Computed values

the reaction Rh(MeCp)(chd)* + O* → Rh(chd)* + cyclo[C(CH3)(O)CHCHCHCH]* on Rh(111) precovered with 7.6 O per nm², 1.57 nm² cell, chd: 1,3-cyclohexadiene
functional: r²SCAN+rVV10//rev-vdW-DF2
remark: the same calculation in rev-vdW-DF2 missed its lab check on clean surfaces' barriers; includes a transfer of charge that depends on the cell, and is probably overstated; the layer has a lower arrangement that the search missed; the barrier may be too high, as the path starts above the reactants' lowest state; the layer rearranges into a higher form than its reference, and a lower one may exist; the search may have missed a lower arrangement of the layer; the path may rise further; only an estimate, as no saddle converged; the slab's lower magnetic state isn't used
activation barrier from reactants adsorbed at infinite separation: 1.58 eV